DFT results

## the gas-phase protolysis TiCpCl2F + HF → TiCpClF2 + HCl
transition-state theory with Eckart tunneling on PW6B95-D3(BJ)//ωB97X-D3(BJ) results
remark: the same calculation in ωB97M-V missed its lab check on rates
log10 of the rate constant in cm³ molecule⁻¹ s⁻¹ (100 °C, high-pressure limit): -17.8
log10 of the rate constant in cm³ molecule⁻¹ s⁻¹ (200 °C, high-pressure limit): -16.9
log10 of the rate constant in cm³ molecule⁻¹ s⁻¹ (300 °C, high-pressure limit): -16.3
log10 of the rate constant in cm³ molecule⁻¹ s⁻¹ (400 °C, high-pressure limit): -15.9

## gas-phase proton-transfer reaction Ta(CH3)3Cl2 + HI → Ta(CH3)2Cl2I + CH4
transition-state theory with Eckart tunneling on PBE0-D3(BJ)//ωB97X-D3(BJ) results
remark: the same calculation in ωB97M-V missed its lab check on rates
log10 of the rate constant in cm³ molecule⁻¹ s⁻¹ (100 °C, high-pressure limit): -17.3
log10 of the rate constant in cm³ molecule⁻¹ s⁻¹ (200 °C, high-pressure limit): -16.5
log10 of the rate constant in cm³ molecule⁻¹ s⁻¹ (300 °C, high-pressure limit): -16.0
log10 of the rate constant in cm³ molecule⁻¹ s⁻¹ (400 °C, high-pressure limit): -15.6

## gas-phase proton-transfer reaction MoF6 + HBr → MoBrF5 + HF
transition-state theory with Eckart tunneling on PBE0-D3(BJ)//ωB97X-D3(BJ) results
remark: the same calculation in ωB97M-V missed its lab check on rates; part of the path wasn't followed, so the barrier may be higher
log10 of the rate constant in cm³ molecule⁻¹ s⁻¹ (100 °C, high-pressure limit): -25.2
log10 of the rate constant in cm³ molecule⁻¹ s⁻¹ (200 °C, high-pressure limit): -22.6
log10 of the rate constant in cm³ molecule⁻¹ s⁻¹ (300 °C, high-pressure limit): -20.8
log10 of the rate constant in cm³ molecule⁻¹ s⁻¹ (400 °C, high-pressure limit): -19.6

## the gas-phase ligand exchange WCl5 + GeH4 → WHCl4 + GeH3Cl
transition-state theory with Eckart tunneling on ωB97M-V//ωB97X-D3(BJ) results
remark: not checked against measurements; strong spin-orbit coupling is left out
log10 of the rate constant in cm³ molecule⁻¹ s⁻¹ (100 °C, high-pressure limit): -23.2
log10 of the rate constant in cm³ molecule⁻¹ s⁻¹ (200 °C, high-pressure limit): -21.1
log10 of the rate constant in cm³ molecule⁻¹ s⁻¹ (300 °C, high-pressure limit): -19.7
log10 of the rate constant in cm³ molecule⁻¹ s⁻¹ (400 °C, high-pressure limit): -18.7

## gas-phase proton-transfer reaction W(OH)2Br3 + H2O → W(OH)3Br2 + HBr
transition-state theory with Eckart tunneling on r²SCAN-D4//ωB97X-D3(BJ) results
remark: the same calculation in ωB97M-V missed its lab check on rates; strong spin-orbit coupling is left out
log10 of the rate constant in cm³ molecule⁻¹ s⁻¹ (100 °C, high-pressure limit): -14.6
log10 of the rate constant in cm³ molecule⁻¹ s⁻¹ (200 °C, high-pressure limit): -14.4
log10 of the rate constant in cm³ molecule⁻¹ s⁻¹ (300 °C, high-pressure limit): -14.2
log10 of the rate constant in cm³ molecule⁻¹ s⁻¹ (400 °C, high-pressure limit): -14.1

## homogeneous gas reaction Si(CH3)4 + CH3 → Si(CH2)(CH3)3 + CH4 (abstraction route)
transition-state theory with Eckart tunneling on ωB97M-V//ωB97X-D3(BJ) results
log10 of the rate constant in cm³ molecule⁻¹ s⁻¹ (100 °C, high-pressure limit): -18.2
log10 of the rate constant in cm³ molecule⁻¹ s⁻¹ (200 °C, high-pressure limit): -17.1
log10 of the rate constant in cm³ molecule⁻¹ s⁻¹ (300 °C, high-pressure limit): -16.2
log10 of the rate constant in cm³ molecule⁻¹ s⁻¹ (400 °C, high-pressure limit): -15.6

## MoI4 + CH4 → MoH(CH3)I4 (gas phase, oxidative addition)
transition-state theory with Eckart tunneling on r²SCAN-D4//ωB97X-D3(BJ) results
remark: the same calculation in ωB97M-V missed its lab check on rates; needs a change of spin, so may be far slower; may be far slower at low pressure; a path in another spin may be far faster
log10 of the rate constant in cm³ molecule⁻¹ s⁻¹ (100 °C, singlet path, high-pressure limit): -41.1
log10 of the rate constant in cm³ molecule⁻¹ s⁻¹ (200 °C, singlet path, high-pressure limit): -35.0
log10 of the rate constant in cm³ molecule⁻¹ s⁻¹ (300 °C, singlet path, high-pressure limit): -31.1
log10 of the rate constant in cm³ molecule⁻¹ s⁻¹ (400 °C, singlet path, high-pressure limit): -28.2

## the gas-phase abstraction Rh(EtCp)(chd) + CH3 → Rh(cyclo[C(CHCH3)CHCHCHCH])(chd) + CH4, chd: 1,3-cyclohexadiene
transition-state theory with Eckart tunneling on ωB97M-V//ωB97X-D3(BJ) results
remark: not checked against measurements
log10 of the rate constant in cm³ molecule⁻¹ s⁻¹ (100 °C, high-pressure limit): -17.9
log10 of the rate constant in cm³ molecule⁻¹ s⁻¹ (200 °C, high-pressure limit): -17.0
log10 of the rate constant in cm³ molecule⁻¹ s⁻¹ (300 °C, high-pressure limit): -16.3
log10 of the rate constant in cm³ molecule⁻¹ s⁻¹ (400 °C, high-pressure limit): -15.8

## the gas-phase ligand exchange SiH(N(CH3)2)3 + Zn(C2H5)2 → Si(CH2CH3)(N(CH3)2)3 + ZnH(C2H5)
transition-state theory with Eckart tunneling on PW6B95-D3(BJ)//ωB97X-D3(BJ) results
remark: not checked against measurements
log10 of the rate constant in cm³ molecule⁻¹ s⁻¹ (100 °C, high-pressure limit): -30.2
log10 of the rate constant in cm³ molecule⁻¹ s⁻¹ (200 °C, high-pressure limit): -27.4
log10 of the rate constant in cm³ molecule⁻¹ s⁻¹ (300 °C, high-pressure limit): -25.6
log10 of the rate constant in cm³ molecule⁻¹ s⁻¹ (400 °C, high-pressure limit): -24.3

## vapor-phase conversion of Ta(CH3)3Cl2 and GeH4 into TaH(CH3)3Cl and GeH3Cl by exchange of ligands
transition-state theory with Eckart tunneling on ωB97M-V//ωB97X-D3(BJ) results
remark: not checked against measurements
log10 of the rate constant in cm³ molecule⁻¹ s⁻¹ (100 °C, high-pressure limit): -32.5
log10 of the rate constant in cm³ molecule⁻¹ s⁻¹ (200 °C, high-pressure limit): -28.4
log10 of the rate constant in cm³ molecule⁻¹ s⁻¹ (300 °C, high-pressure limit): -25.7
log10 of the rate constant in cm³ molecule⁻¹ s⁻¹ (400 °C, high-pressure limit): -23.8

## the gas-phase oxidative addition Mo(CH2CHCH2)Cp(CO) + CH4 → MoH(CH2CHCH2)(CH3)Cp(CO)
transition-state theory with Eckart tunneling on r²SCAN-D4//ωB97X-D3(BJ) results
remark: the same calculation in ωB97M-V missed its lab check on rates; may be far slower at low pressure
log10 of the rate constant in cm³ molecule⁻¹ s⁻¹ (100 °C, high-pressure limit): -17.5
log10 of the rate constant in cm³ molecule⁻¹ s⁻¹ (200 °C, high-pressure limit): -16.7
log10 of the rate constant in cm³ molecule⁻¹ s⁻¹ (300 °C, high-pressure limit): -16.1
log10 of the rate constant in cm³ molecule⁻¹ s⁻¹ (400 °C, high-pressure limit): -15.6

## homogeneous gas reaction Ti(CH3)Cl3 + SiCl3 → Ti(CH3)Cl2 + SiCl4 (abstraction route)
transition-state theory with Eckart tunneling on PW6B95-D3(BJ)//ωB97X-D3(BJ) results
remark: not checked against measurements
log10 of the rate constant in cm³ molecule⁻¹ s⁻¹ (100 °C, high-pressure limit): -15.5
log10 of the rate constant in cm³ molecule⁻¹ s⁻¹ (200 °C, high-pressure limit): -15.6
log10 of the rate constant in cm³ molecule⁻¹ s⁻¹ (300 °C, high-pressure limit): -15.6
log10 of the rate constant in cm³ molecule⁻¹ s⁻¹ (400 °C, high-pressure limit): -15.6

## vapor-phase conversion of TiF4 and BBr3 into TiBrF3 and BBr2F by exchange of ligands
transition-state theory with Eckart tunneling on PW6B95-D3(BJ)//ωB97X-D3(BJ) results
remark: not checked against measurements
log10 of the rate constant in cm³ molecule⁻¹ s⁻¹ (100 °C, high-pressure limit): -16.6
log10 of the rate constant in cm³ molecule⁻¹ s⁻¹ (200 °C, high-pressure limit): -16.0
log10 of the rate constant in cm³ molecule⁻¹ s⁻¹ (300 °C, high-pressure limit): -15.5
log10 of the rate constant in cm³ molecule⁻¹ s⁻¹ (400 °C, high-pressure limit): -15.2

## gas-phase abstraction Nb((CH3)3CN)(N(CH3)2)3 + CH3 → Nb((CH3)3CN)(CH3NCH2)(N(CH3)2)2 + CH4
transition-state theory with Eckart tunneling on r²SCAN-D4//ωB97X-D3(BJ) results
remark: not checked against measurements
log10 of the rate constant in cm³ molecule⁻¹ s⁻¹ (100 °C, high-pressure limit): -14.8
log10 of the rate constant in cm³ molecule⁻¹ s⁻¹ (200 °C, high-pressure limit): -14.4
log10 of the rate constant in cm³ molecule⁻¹ s⁻¹ (300 °C, high-pressure limit): -14.1
log10 of the rate constant in cm³ molecule⁻¹ s⁻¹ (400 °C, high-pressure limit): -13.9

## RhCl(CO)2 + HBr → RhHBrCl(CO)2 (gas phase, oxidative addition)
transition-state theory with Eckart tunneling on r²SCAN-D4//ωB97X-D3(BJ) results
remark: the same calculation in ωB97M-V missed its lab check on rates; overstated, as the saddle lies below the reactants; may be far slower at low pressure
log10 of the rate constant in cm³ molecule⁻¹ s⁻¹ (100 °C, high-pressure limit): -9.5
log10 of the rate constant in cm³ molecule⁻¹ s⁻¹ (200 °C, high-pressure limit): -9.5
log10 of the rate constant in cm³ molecule⁻¹ s⁻¹ (300 °C, high-pressure limit): -9.6
log10 of the rate constant in cm³ molecule⁻¹ s⁻¹ (400 °C, high-pressure limit): -9.9

## gas-phase ligand exchange Ni(CH2CHCH2)Cp + SiF4 → NiCpF + SiF3CH2CHCH2
transition-state theory with Eckart tunneling on ωB97M-V//ωB97X-D3(BJ) results
remark: not checked against measurements; needs a change of spin, so may be far slower; another path, which needs no crossing of spins, may set the rate
log10 of the rate constant in cm³ molecule⁻¹ s⁻¹ (100 °C, triplet path, high-pressure limit): -27.1
log10 of the rate constant in cm³ molecule⁻¹ s⁻¹ (200 °C, triplet path, high-pressure limit): -24.2
log10 of the rate constant in cm³ molecule⁻¹ s⁻¹ (300 °C, triplet path, high-pressure limit): -22.4
log10 of the rate constant in cm³ molecule⁻¹ s⁻¹ (400 °C, triplet path, high-pressure limit): -21.0